Simulation summary

crystal  symmetry  case  method  remark  result
surface vacancy V_Ti on Si/Ti-terminated TiSi2(001) (C49 phase)  -  bulk-truncated surface  GGA-PBEsol  the same calculation in r2SCAN missed its lab check on pure metals' adatoms; a lower path may exist; a lower form of the defect may exist; this ideal face wouldn't be stable in equilibrium  migration barrier (along [100]) 2.52 eV
ScAl3  #221  vacancy-assisted ruthenium migration, Al-site substitutional–vacancy pair, vacancy also on the Al site  optB86b-vdW on r2SCAN geometries  not checked against measurements; activation energies built on it missed their lab check  migration barrier (in all three dimensions) 1.91 eV; top of the highest hop in which the guest moves (above the lowest guest-vacancy pair) 1.91 eV